Calculated properties

formula	case	functional	remark	result
a-HfO2 (6.7 OH/nm²)	MoO2Cl2 adsorbed on a full inhibitor layer of (dimethylamino)trimethylsilane (bound by SiMe3(NMe2) + H* → SiC3H9* + C2H7N; 2.5 per nm²), less one molecule per cell,, in-plane cell area 1.19 nm², pressure of the gas 10 Pa	transition-state theory on r²SCAN+rVV10	not checked against measurements; one patch of a glass that a learned potential made; with estimated vibrations	log₁₀ of the equilibrium fractional surface coverage of the undissociated molecule at 400 °C, reactions excluded -2.6
a-SiO2 (4.1 OH/nm²)	tris(acetylacetonato)ruthenium adsorbed on a full inhibitor layer of (dimethylamino)trimethylsilane (bound by SiMe3(NMe2) + H* → SiC3H9* + C2H7N; 2.8 per nm²), less one molecule per cell,, in-plane cell area 1.45 nm², pressure of the gas 10 Pa	transition-state theory on rev-vdW-DF2//r²SCAN+rVV10	not checked against measurements; crowded by its periodic images; one patch of a glass that a learned potential made; the slab has a lower form; with estimated vibrations	log₁₀ of the equilibrium fractional surface coverage of the undissociated molecule at 250 °C, reactions excluded -8.8
clean TiN (100) facet	tricarbonyl(2,3-dimethylbutadiene)ruthenium adsorbed on a full inhibitor layer of butanethiol (bound by BuSH → C4H9S* + ½ H2; 5.6 per nm²), less one molecule per cell,, in-plane cell area 1.78 nm², pressure of the gas 10 Pa	transition-state theory on rev-vdW-DF2//r²SCAN+rVV10	not checked against measurements; its electronic state is in doubt; the reference layer relaxed to a lower form; with estimated vibrations	log₁₀ of the equilibrium fractional surface coverage of the undissociated molecule at 250 °C, reactions excluded -11.6
bare W(110)	HfCl4 adsorbed on a full inhibitor layer of trimethoxy(propyl)silane (bound by Si(nPr)(OMe)3 → SiC5H13O2* + CH2O* + ½ H2; 2.0 per nm²), 1.48 nm² cell, gas at 10 Pa	transition-state theory on rev-vdW-DF2//r²SCAN+rVV10	not checked against measurements; with estimated vibrations	log₁₀ of the equilibrium fractional surface coverage of the undissociated molecule at 250 °C, reactions excluded 0.0
unpassivated (111)-oriented CoSi2 with a terminal Si-Co-Si trilayer	(dimethylamino)trimethylsilane adsorbed, in-plane cell area 1.10 nm², pressure of the gas 10 Pa	transition-state theory on optB88-vdW//r²SCAN+rVV10	not checked against measurements	log₁₀ of the equilibrium fractional surface coverage of the undissociated molecule at 250 °C, reactions excluded -6.6
bare Ru(0001)	bis(ethylcyclopentadienyl)ruthenium adsorbed on a full inhibitor layer of ethanol (bound by EtOH → C2H5O* + ½ H2; 5.7 per nm²), 1.57 nm² cell, gas at 10 Pa	transition-state theory on r²SCAN+rVV10	not checked against measurements; with estimated vibrations	log₁₀ of the equilibrium fractional surface coverage of the undissociated molecule at 250 °C, reactions excluded -8.9
amorphous Si3N4 with surface densities of 4.3 NH2 and 4.3 NH per nm²	HfCl4 adsorbed on a full inhibitor layer of 1,2-ethanedithiol (bound by ethanedithiol + NH2* → C2H5S2* + NH3; 3.4 per nm²), less one molecule per cell,, in-plane cell area 1.16 nm², pressure of the gas 10 Pa	transition-state theory on optB88-vdW//r²SCAN+rVV10	not checked against measurements; one patch of a glass that a learned potential made; the reference layer relaxed to a lower form; the slab has a lower form; with estimated vibrations	log₁₀ of the equilibrium fractional surface coverage of the undissociated molecule at 250 °C, reactions excluded -2.0
a-TiO2 (4.1 OH/nm²)	HfCl4 adsorbed on a full inhibitor layer of bis(dimethylamino)dimethylsilane (bound by SiMe2(NMe2)2 + H* → SiC4H12N* + C2H7N; 2.0 per nm²), in-plane cell area 1.46 nm², pressure of the gas 10 Pa	transition-state theory on rev-vdW-DF2//r²SCAN+rVV10	not checked against measurements; one patch of a glass that a learned potential made; with estimated vibrations	log₁₀ of the equilibrium fractional surface coverage of the undissociated molecule at 250 °C, reactions excluded -5.0
clean (0001) facet of Co	dicarbonyl(methylcyclopentadienyl)(nitrosyl)molybdenum adsorbed, in-plane cell area 0.84 nm², pressure of the gas 10 Pa	transition-state theory on rev-vdW-DF2//r²SCAN+rVV10	this method missed its lab check on desorption	log₁₀ of the equilibrium fractional surface coverage of the undissociated molecule at 250 °C, reactions excluded 0.0
hydroxylated m-ZrO2(-111), bridging OH coverage 4.5 nm⁻²	MoO2Cl2 adsorbed on a full inhibitor layer of aniline (bound by aniline + OH* → C6H6N* + H2O; 2.3 per nm²), in-plane cell area 1.33 nm², pressure of the gas 10 Pa	transition-state theory on rev-vdW-DF2//r²SCAN+rVV10	not checked against measurements; with estimated vibrations	log₁₀ of the equilibrium fractional surface coverage of the undissociated molecule at 400 °C, reactions excluded -1.4
bare Cu(111)	tetrakis(tert-butoxo)hafnium adsorbed, 1.48 nm² cell, gas at 10 Pa	transition-state theory on rev-vdW-DF2//r²SCAN+rVV10	this method missed its lab check on desorption	log₁₀ of the equilibrium fractional surface coverage of the undissociated molecule at 250 °C, reactions excluded -9.7
GaN(0001) with 3/4 ML OH and 1/4 ML H2O on the top-layer Ga atoms	aniline adsorbed, in-plane cell area 1.05 nm², pressure of the gas 10 Pa	transition-state theory on optB88-vdW//r²SCAN+rVV10	not checked against measurements; the polar slab has an unscreened field; the slab has a lower form	log₁₀ of the equilibrium fractional surface coverage of the undissociated molecule at 250 °C, reactions excluded -6.1
a-Al2O3 (7.2 OH/nm²)	acetic acid adsorbed, in-plane cell area 1.11 nm², pressure of the gas 10 Pa	transition-state theory on HSE06-D3(BJ)//r²SCAN+rVV10	not checked against measurements; includes a surface proton's move; one patch of a glass that a learned potential made; the slab has a lower form	log₁₀ of the equilibrium fractional surface coverage of the undissociated molecule at 250 °C, reactions excluded -0.9